First-principles data

formula, symmetry, method, density [g/cm³], energy above competing phases [meV/atom], cohesive energy [eV/atom]
Rb2As3, "Fmmm, No. 69", r2SCAN, 3.67, -26, 2.57
Mg4NaAs3, "R-3m, No. 166", r2SCAN, 3.09, 24, 2.84